DFT results

crystal  space group  case  theory  remark  result
tetragonal CuMg₂AlSe₄  I-42m  Zn at the Cu position, at the defect's most favorable μ limit  r2SCAN with HSE06 band edges  further charges may be stable  ΔEf(q = +1) with the Fermi energy at the VBM -0.95 eV; ΔEf(q = -1) with the Fermi energy at the VBM 4.26 eV
Ga2SiS  I-42d  B on Si's site  r2SCAN with HSE06 band edges  -  charge-state transition level (0/-) referenced to the VBM 0.04 eV; charge-state transition level (0/-) under the CBM 2.07 eV
monoclinic Ge(SeO₃)₂  P2₁/c  S at the O position, Wyckoff 4e, x = 0.29, y = 0.71, z = 0.59  r2SCAN with HSE06 band edges  further charges may be stable  charge-state transition level (4+/0) referenced to the VBM 1.34 eV; charge-state transition level (4+/0) under the CBM 4.49 eV
monoclinic dysprosium oxysulfate  C2/c  (001) slab, top layer Dy, then O  r2SCAN  4f levels left out  calculated E_gap at the surface 4.49 eV
monoclinic ordered MgSnAs₁.₅P₀.₅  C2  P monovacancy, at the defect's most favorable μ limit  r2SCAN+rVV10 with HSE06 band edges  -  ΔEf(q = +3) with the Fermi energy at the VBM 1.75 eV; ΔEf(q = +2) with the Fermi energy at the VBM 1.75 eV; ΔEf(q = +1) with the Fermi energy at the VBM 1.23 eV; ΔEf(q = 0) with the Fermi energy at the VBM 1.86 eV; ΔEf(q = -1) with the Fermi energy at the VBM 2.71 eV
CdAt  P-3m1  -  HSE06  -  calculated Eg (monolayer) 2.40 eV
Al2SiTe  I-42d  Te vacancy  HSE06  -  charge-state transition level (2+/0) referenced to the VBM 0.70 eV; charge-state transition level (2+/0) under the CBM 0.88 eV
orthorhombic Ca₅Sn₂As₆  Pbam  antisite Sn on the As sublattice, 4g (0.13, 0.8, 0), in the defect's most favourable growth limit  r2SCAN+rVV10 with HSE06 band edges  -  ΔEf(q = 0) with the Fermi energy at the VBM 1.19 eV; ΔEf(q = -1) with the Fermi energy at the VBM 1.20 eV
orthorhombic CaFe₅O₇  Cmcm  -  r2SCAN+U  -  E above hull 25 meV/atom; crystal density 5.13 g/cm³
rhombohedral CdAl₄Sb₄S  R3m  (01-120) slab, top layer Al₄Sb₄, then CdS, from the bulk band edges  r2SCAN+rVV10  -  conduction band minimum below the vacuum level 3.94 eV
orthorhombic TiRuGe  Ima2  (110) slab, top layer Ru, then Ti  r2SCAN  -  electron work function 4.16 eV
rhombohedral SrLaSbTe  R3m  antisite Sb on the Te sublattice, at the defect's most favorable μ limit  r2SCAN+rVV10 with HSE06 band edges  -  ΔEf(q = 0) with the Fermi energy at the VBM 0.40 eV; ΔEf(q = -1) with the Fermi energy at the VBM 0.42 eV
ferroelectric orthorhombic zirconium(IV) oxide  -  Ni interstitial  HSE06  -  charge-state transition level (4+/3+) referenced to the VBM 0.45 eV; charge-state transition level (4+/3+) under the CBM 5.06 eV; charge-state transition level (3+/2+) referenced to the VBM 0.76 eV; charge-state transition level (3+/2+) under the CBM 4.75 eV; charge-state transition level (2+/+) referenced to the VBM 2.84 eV; charge-state transition level (2+/+) under the CBM 2.67 eV
cubic zinc telluride  -  Al at the Zn position neighboring Al at the Zn position  r2SCAN  -  binding energy of the complex (positive if bound) for Al_Zn⁺ + Al_Zn⁺ → (Al_Zn–Al_Zn)²⁺ -0.33 eV
orthorhombic FeGaAl  Pmmm  (001) slab, top layer Al, then FeGa  r2SCAN  -  electron work function 4.59 eV
CuAu-ordered CuInS2  P-4m2  (001) surface, ending in half a plane of Cu over S  r2SCAN  -  surface energy per unit area 0.33 J/m²
ZrSiO4  I41/amd  F on O's site next to a vacancy of Si  PBE0  F_O–v_Si can rearrange into a lower defect; v_Si can rearrange into a lower defect  binding energy of the complex (positive if bound) for F_O⁺ + V_Si⁴⁻ → (F_O–V_Si)³⁻ 3.28 eV
tetragonal Ba₂Pd₄In₃Sn  P-4m2  (100) slab, top layer BaPd₂InSn, then BaPd₂In₂  r2SCAN  -  electron work function 3.50 eV
Mg5TeSe4  I-4m2  (001) surface, ending in half a plane of Te over Mg  r2SCAN+rVV10  -  occupied surface-state energy referenced to the valence band top 1.13 eV; azimuthally averaged tensile surface stress 0.8 N/m
Ga2AlN3  Imm2  Al vacancy  r2SCAN with HSE06 band edges  -  charge-state transition level (0/-) referenced to the VBM 1.85 eV; charge-state transition level (0/-) under the CBM 1.92 eV; charge-state transition level (2-/3-) referenced to the VBM 2.97 eV; charge-state transition level (2-/3-) under the CBM 0.80 eV
alpha-mercury(II) sulfide  -  Ni at the Hg position  r2SCAN+rVV10 with HSE06 band edges  -  0–0 transition energy for hole capture starting from charge state -1 1.69 eV; relaxation energy E_rel (hole capture, initial charge -1) 0.35 eV; average phonon energy for hole capture in charge state -1 20 meV; Huang–Rhys factor (lower bound) for hole capture in the -1 charge state 17.3; classical nonradiative hole-trapping barrier (defect charge -1 before capture) 1.29 eV; emission peak energy for radiative hole capture in charge state -1 1.34 eV
BiIrSe  P213  (210) surface, ending in half a plane of Ir over Bi2Se2, from the bulk band edges  HSE06  -  E_vac − E_VBM 5.00 eV
HT-clinoenstatite magnesium metasilicate  -  Al at the Mg position, Wyckoff 4e, x = 0, y = 0.1, z = 0.25  r2SCAN with HSE06 band edges  -  charge-state transition level (+/-) referenced to the VBM 5.75 eV; charge-state transition level (+/-) under the CBM 0.83 eV
orthorhombic Ta₂Ge  Pnma  isolated Au solute atom  r2SCAN  it replaces Ge; with a chemical potential of -0.87 eV for the replaced atom  dissolution energy from the elemental solute 0.43 eV